Calculated properties

We ran r²SCAN on KTaWO6 (space group No. 46) and found that its electron density of states mass is 1.5 m_e, its effective density of conduction states at 300 K is 4.5e+19 per cm³, its distance to the next conduction band is 0.09 eV, its hole mass is 2.7 m_e, its hole density of states mass is 5.2 m_e and its effective density of valence states at 300 K is 3e+20 per cm³. When Cr2Ru3Ir3 (space group No. 6) is calculated with r²SCAN, the magnetisation is 0.17 T and the spin polarisation at Fermi level is 8 %. We ran HSE06 on Mn12O7F17 (space group No. 1) and found that its calculated least direct gap is 1.68 eV. We ran r²SCAN on CaPdAgSn (space group No. 216) and found that its bulk modulus is 78 GPa. We ran r²SCAN+U on Na2MgMnF6 (space group P21/c) and found that its effective density of valence states at 300 K is 1.6e+21 per cm³ and its distance to the next valence band of its spin is 0.00 eV. When KAl3Ge2O9 (space group P63/mmc) is calculated with r²SCAN+SOC, the valence spin splitting is 0.00 meV, the valence spin splitting coefficient α is 0.00 eV Å, the conduction spin splitting is 0.00 meV and the conduction spin splitting coefficient α is 0.00 eV Å. We ran r²SCAN on V2Mo3Cr4 (space group P-3m1) and found that its resistivity times mean free path along worst axis is 16.4 ×10⁻¹⁶ Ω m². We ran r²SCAN on Cr2NiRu (space group No. 123) and found that its unscreened plasma energy of free electrons is 5.78 eV, its least unscreened plasma energy over polarisations is 5.54 eV, its lowest plasmon is 11.69 eV, its sunlight absorbed by an opaque piece is 33 %, its daylight through a 10 nm film is 11 % and its width of hyperbolic range is 0.00 eV.